DFT results

Formula, System, Method, Remark, "log10 of the equilibrium site occupancy (fraction of sites) by the intact molecule at 250 °C, neglecting reactions"
a-SiO2 (4.1 OH/nm²), "dimethylbis(methylcyclopentadienyl)hafnium adsorbed on a full inhibitor layer of bis(dimethylamino)dimethylsilane (bound by SiMe2(NMe2)2 + H* → SiC4H12N* + C2H7N; 2.1 per nm²), 1.45 nm² supercell, gas pressure 10 Pa", transition-state theory on HSE06-D3(BJ)//r2SCAN+rVV10, not checked against measurements; one patch of a glass that a learned potential made; the slab has a lower form; with estimated vibrations, -6.1